Simulation summary

Formula, Space group, Case, Functional, Acceptor ionization energy (-/0) [eV], Trap depth Ec − Et (-/0) [eV]
tetragonal AgCuGaInTe4, "I-4, #82", Ga-site Mg (MgGa), hybrid DFT (HSE06), 0.03, 1.08